Computed values

Magnéli phase Ti5O9; optB88-vdW//rev-vdW-DF2 (remark: not checked against measurements; open d shells are described poorly without a U; a lower electronic state may exist); formation enthalpy -3.3 eV atom⁻¹; vs lab value: formation enthalpy = -4319.5 kJ/mol (298 K)
gaseous SiCl3(CH2CHCH3); ωB97M-V//ωB97X-D3(BJ); ground-state multiplicity 2
vapor-phase conversion of MoOCl3 and BH3 into MoH(O)Cl2 and BH2Cl by exchange of ligands; transition-state theory with Eckart tunneling on ωB97M-V//ωB97X-D3(BJ) (remark: not checked against measurements; in ωB97M-V at 300 °C it's limited by collisions, so only an upper bound; overstated, as the saddle lies below the reactants); log10 of the per-collision reaction probability at 100 °C in the high-pressure limit 0.0; log10 of the per-collision reaction probability at 200 °C in the high-pressure limit 0.0; log10 of the per-collision reaction probability at 300 °C in the high-pressure limit -0.3; log10 of the per-collision reaction probability at 400 °C in the high-pressure limit -0.8
(Ga2Al)≡N• dangling bond near the SiO2/polar Al0.25Ga0.75N interfaces, 0.8 Å into the Al0.25Ga0.75N from interface 2, the N face, (000-1), of Al0.25Ga0.75N against SiO2, total charge +1, reaction: N-H + H on an anion → bare N + H2; r²SCAN (remark: one path at one site in one model; a higher saddle may be missing; only H's modes are counted; not checked against measurements); ZPE correction to the forward barrier (H) -0.268 eV; ΔE_ZPE‡ (forward, D) -0.190 eV; zero-point shift of the backward barrier, protium 0.033 eV; zero-point energy correction to the reverse barrier for deuterium 0.023 eV; ZPE correction to ΔE_rxn with ordinary hydrogen (protium) -0.301 eV; change in reaction energy due to zero-point energy, deuterated -0.213 eV
Ni(tmeda)Cl adsorbed on Ni-terminated δ-Ni2Si(100) (axes b < a < c), tmeda: tetramethylethylenediamine; r2SCAN+rVV10//rev-vdW-DF2 (remark: the same calculation in rev-vdW-DF2 missed its lab check; some starts fell apart, so it may be short-lived); formation energy (reference states: Ni(s), CH4(g), NH3(g), HCl(g), H2(g)) 2.73 eV
gaseous SiCl2(NH3), name: amminedichlorosilicon; ωB97M-V//ωB97X-D3(BJ) (remark: not checked against measurements); vertical IP 8.61 eV; adiabatic ionization potential 7.87 eV; adiabatic electron affinity (anion is a weakly bound complex of fragments) 0.48 eV; VDE of the anion (dissociated into weakly bound fragments) 1.56 eV
two-atom system of uncharged Ti and Hf in free space, lowest electronic state found, head-on collision, vs. center-of-mass energy; scalar-relativistic ωB97M-V (remark: not checked against measurements; lacks spin-orbit coupling, which matters here); minimum interatomic separation R_min in a collision at 1 eV 1.810 Å; minimum interatomic separation R_min in a collision at 3 eV 1.693 Å; minimum interatomic separation R_min in a collision at 10 eV 1.510 Å; minimum interatomic separation R_min in a collision at 30 eV 1.305 Å; minimum interatomic separation R_min in a collision at 100 eV 1.055 Å
melt-quenched amorphous InGaZnO4 (quench rate 270 K/ps), O atom (bonded to 1 In and 2 Ga; 2.93 Å from the defect) at an O vacancy holding two H (charge 0; as two H on metals; the missing O was bonded to 3 Zn; nearest metals Zn at 1.6 Å, Zn at 2.1 Å, Zn at 2.3 Å, Zn at 3.1 Å and In at 3.7 Å); r²SCAN (remark: not checked against measurements; a learned potential made the glass; with the core hole its sign may differ); O 1s BE shift (initial state only) vs. mean O BE of the defect-free film -0.52 eV; change in the atom's initial-state O 1s binding energy on introducing the defect -0.04 eV
gas-phase dissociative ionization e⁻ + SnMe(vinyl) → SnMe⁺ + C2H3 + 2 e⁻; CCSD(T)//ωB97X-D3(BJ) (remark: not checked against measurements); thermochemical threshold Eth(0 K) 9.57 eV
titanium mononitride [Fm-3m], random distribution of C on the N sublattice, N-site fraction 6%, overall site fraction 2.9/100; r2SCAN on PBEsol geometries; rough proportion of the projected density of states (PDOS) at the Fermi energy due to titanium 89 %; rough proportion of the projected density of states (PDOS) at the Fermi energy due to nitrogen 11 %; rough proportion of the projected density of states (PDOS) at the Fermi energy due to carbon 0.0 %
carbon dangling bond (three silicon neighbors) with added fluorine near the interface between SiO2 and the polar faces of 4H-SiC, 0.9 Å deep in 4H-SiC, interface 2, C-face (000-1) 4H-SiC/SiO2; HISS (remark: one site in one model; the site was built around H, so may be tight; a lower structure may be missing; not checked against measurements); binding energy of F relative to a free F atom (positive if bound), charge state 0 before and after binding 3.35 eV; F binding energy Eb (vs. free atom, positive = bound, EF at the 4H-SiC VBM) 3.35 eV; energy gain on capture of a neutral F atom from vacuum (Fermi level at the centre of the 4H-SiC gap, positive if exothermic) 3.35 eV; BE w.r.t. free F atom (positive = bound, EF at 4H-SiC CB edge) 1.94 eV
surface reaction C2H5_ads → CH3CH_ads + H_ads on single-crystal Ru(10-15); harmonic transition-state theory on rev-vdW-DF2 (remark: this method missed its lab check on barriers); 200 °C forward rate constant, log10(k/s⁻¹) 9.5; 300 °C forward rate constant, log10(k/s⁻¹) 10.2; 400 °C forward rate constant, log10(k/s⁻¹) 10.8; common logarithm of the rate constant of the back reaction in s⁻¹ per site, at 300 °C and unit coverages 6.9
amorphous In-Ga-Zn oxide (In:Ga:Zn = 2:1:2), O atom (bonded to 3 In; 3.89 Å from the defect) at an O vacancy holding one H (charge -1; as H on metal; the missing O was bonded to 1 In, 1 Ga and 2 Zn; nearest metals Ga at 1.5 Å, In at 1.9 Å, Zn at 2.2 Å, In at 3.0 Å and In at 3.6 Å); r²SCAN (remark: such values missed their lab check; a learned potential made the glass; metals trap two of the electrons, and in HSE06 such forms are almost never as stable as charge +1); ¹⁷O quadrupole coupling C_Q (eQV_zz/h) 4.81 MHz; EFG asymmetry parameter η 0.79
wz-GaN:Ca,Si with 25% Ca and 25% Si as percentages of all cation sites, fully relaxed, single Ga24Ca12Si12N48 SQS; LDA (remark: not checked against measurements); lattice parameter a 3.250 Å; lattice constant c 5.133 Å
ZrPd2 [I4/mmm], r2SCAN-optimized geometry; GGA-PBEsol (remark: the lattice has imaginary phonons at 295 K in one or more functionals); average Fermi velocity 5.01 ×10⁵ m/s
monoclinic zirconium oxide, substitutional Mg impurity at the Zr site, defect charge of -2; HSE; nearest-neighbor Mg–O distance 2.02 Å; radial force constant of the shortest Mg–O pair 2.9 eV/Å²; Mg–O distance to the 2nd nearest O atom 2.10 Å; radial Mg–O force constant kr (2nd closest neighbouring O atom) 1.1 eV/Å²; Mg–O distance (3rd nearest O atom) 2.16 Å; Mg–O stretching force constant for the 3rd nearest O atom 0.3 eV/Å²
atomistic model 2 of a layer of SiO2 on top of Si3N4, N atom (bonded to 3 Si at 1.72 to 1.93 Å; 1.9 Å from the defect's centre; 1.3 Å into the amorphous Si3N4 from the interface) at a Si dangling bond (backed by three N) (charge -1; 2.3 Å into the amorphous Si3N4 from the interface) in a stack; r2SCAN ΔSCF on HSE06 geometries (remark: atoms' shifts narrowly missed their lab check; one small model of the interface); N 1s BE shift vs. the same atom without the defect -1.47 eV
S substituting for Ti at the coincidence interface of C54 TiSi2(001) with Si-terminated 3C-SiC(111), substituting for Ti 0.9 Å from the interface plane, one solute atom per 0.59 nm², matched at 3:7 surface cells, rotated by 10.7°, SiC strained by 1.6% and 1%, with a the shortest axis and c the longest; r²SCAN (remark: not checked against measurements; an idealized interface, with no sites tried inside the SiC; the solute relaxes over 1 Å off that site); E_seg relative to a substitutional site in bulk TiSi2 (negative if bound) -2.11 eV
tetragonal P42/nmc ZrO2 co-doped with Gd on 3.12% of cation sites and F on 1.56% of anion sites, fully relaxed, single Zr31GdO63F SQS; GGA-PBEsol (remark: not checked against measurements); average ion-clamped dielectric constant ε∞ 5.52
flake-C10 adsorbed on Rh(111), flake-C10: two fused rings of six bare carbon atoms; r2SCAN+rVV10//rev-vdW-DF2 (remark: the same calculation in rev-vdW-DF2 missed its lab check; the slab's lower magnetic state isn't used); E_f (vs. CH4(g), H2(g)) 18.99 eV
monoclinic hafnium dioxide, substitutional N impurity at the O site adjacent to a substitutional N impurity at the O site, charge +3, at a 3-fold site of O, C1 symmetry, atom: one of the defect's two N, with 1 N and 3 Hf as neighbours; r²SCAN; Einstein wavenumber ν̃_E in the stiffest direction with the remaining atoms held fixed 1337 cm⁻¹; middle principal Einstein frequency of the atom with the rest of the lattice held fixed 442 cm⁻¹; single-atom vibrational frequency in the softest direction with all other atoms frozen 312 cm⁻¹
Mo(C6H6)2 on Mo(110) precovered with 0.5 ML O in threefold hollow sites, (2×1) cell, associative (non-dissociative) adsorption at 0.89 nm⁻²; r2SCAN+rVV10 (remark: not checked against measurements; at best metastable, as a reacted form is lower in r2SCAN+rVV10); E_slab+ads − E_slab − E_ads,free -1.31 eV
gaseous FeBr(CO), name: bromo(carbonyl)iron; ωB97X-D3(BJ); Hirshfeld partial charge on iron 0.34 e; Hirshfeld partial charge on bromine -0.32 e; Hirshfeld (stockholder) charge of bound CO -0.02 e; Hirshfeld spin population on the Fe atom 3.12; Hirshfeld spin population on the Br atom 0.02; Hirshfeld ρs(CO ligand) -0.14
NbP [I41md], free-standing 0.49 nm diameter [100] nanowire, 4 atoms per repeat, as Nb2P2; PBEsol on rescaled r2SCAN geometries (remark: not checked against measurements); formation energy per atom relative to the parent bulk crystal at 0 K 1.929 eV atom⁻¹; excess energy per unit nominal surface area at 0 K 2.42 J/m2